First-principles data

r²SCAN + SOC run on C28H40O2 (P-1) finished: valence-band spin splitting = 0.00 meV, VB spin-splitting coefficient α = 0.00 eV Å, conduction-band spin splitting Δc = 0.00 meV, conduction band spin splitting parameter αc = 0.00 eV Å
r²SCAN+U run on Mn5In3O12 (P1) finished: 45 component of the elastic stiffness tensor in Voigt notation = -0.2 GPa, 46 component of the elastic stiffness tensor in Voigt notation = -4.8 GPa, 56 component of the elastic stiffness tensor in Voigt notation = 1.8 GPa
r²SCAN+U run on Mn2Sn(PO4)3 (R-3c) finished: net magnetization = 0.5 μB/atom
DFT (r2SCAN) run on RhTi5S10 (P-1) finished: g(EF) = 0.32 per eV per atom
DFT (r2SCAN) run on CaScZrPt2 (I-4m2) finished: color coordinate L* = 73, CIELAB a* = -7, CIELAB yellow-blue coordinate b* = 11, colour coordinate C* (CIELAB) = 13
r²SCAN+rVV10 run on Rb2BaCeS4 (Imma) finished: cell volume per atom = 31 Å^3/atom
DFT (r2SCAN) run on SrLaRh2N2 (P-4m2) finished: real dielectric function ε1(633 nm) = 2.4, imaginary part of the relative permittivity at 633 nm = 8.3
DFT (r2SCAN) run on DyNbO4 (C2/c) finished: Dy 5d electron count per atom (filled states) = 1.1, dysprosium 5d band centre (filled states only, valence band top at zero) = -2.91 eV, Nb 4d electron count per atom (filled states) = 2.6, niobium 4d band centre (filled states only, valence band top at zero) = -3.43 eV, O 2p electron count per atom (filled states) = 4.8, oxygen 2p band centre (filled states only, valence band top at zero) = -2.12 eV
DFT (r2SCAN) run on Sr3V2S8 (R-3m) finished: cell volume per atom = 24 Å^3/atom
r²SCAN+rVV10 run on Pt3Rh2Se10 (P-3m1) finished: position of the reflectivity dip = 520 nm, reflectivity at the dip = 47 %
DFT (r2SCAN) run on Ni4Zn3In (R-3m) (remark: elastically unstable) finished: density ρ = 9.06 g cm⁻³
DFT (r2SCAN) run on Rb3AuH6 (I4/mmm) finished: calculated direct band gap = 2.47 eV, calculated E_gap with SO coupling = 1.65 eV
r²SCAN + SOC run on kesterite Cu2MgSnSe4 finished: valence-band spin-orbit splitting ΔSO = 0.12 eV, valence-band spin splitting = 0.00 meV, conduction-band spin splitting Δc = 0.00 meV, conduction band spin splitting parameter αc = 0.09 eV Å
r²SCAN+rVV10 run on KAlBr4 (Pnna) finished: valence-band separation Ev1 − Ev2 = 0.00 eV
DFT (r2SCAN) run on MgPd5Al2 (Pbam) finished: ε2 at 3 eV excluding the intraband (Drude) term = 9.2, ε2 at 5 eV excluding the intraband (Drude) term = 5.1
r²SCAN+rVV10 shifted to the HSE06 gap run on KTl2In3Cl6 (C2/m) finished: direct absorption onset at α = 1 μm⁻¹ = 2.86 eV, calculated absorption edge offset above Eg = 0.03 eV, direct absorption onset at α = 10 μm⁻¹ = 3.48 eV, direct optical absorption coefficient α at λ = 589 nm = 0.00 per μm, maximum theoretical PV efficiency for a 0.5-micrometer-thick absorber (direct absorption only) = 6.1 %